First-principles data

[HSE06-D3(BJ)//r2SCAN+rVV10 with a ωB97M-V cluster correction] α-cristobalite SiO₂(101) surface with 4.9 single silanols/nm², etch step (*CH2)SiF(CH3)2 + HF(g) + NH3(g) → *CH3 + NH3(g) + SiF2(CH3)2(g) (HF breaking the last Si-C back bond, with NH3 as the proton's relay), 1.63 nm² cell (remark: r2SCAN+rVV10 missed its lab check on barriers; a higher saddle may lie on the way): activation barrier (from the adsorbed state) = 1.64 eV, transition-state energy (relative to the separated reactants) = 0.22 eV, reverse barrier (from the adsorbed products) = 2.39 eV, overall barrier (largest rise from any state to a later one, desorption included) = 1.64 eV